Calculated properties

According to PBE, thortveitite-type In<sub>2</sub>Ge<sub>2</sub>O<sub>7</sub> in C2/m has an avg. NN distance at the In site (5 neighbors) of 2.194 Å.
According to PBE+D3(BJ), In<sub>2</sub>Sb<sub>2</sub>SeTe<sub>5</sub> in Cm has an avg. NN distance at the In site (5 neighbors) of 2.946 Å.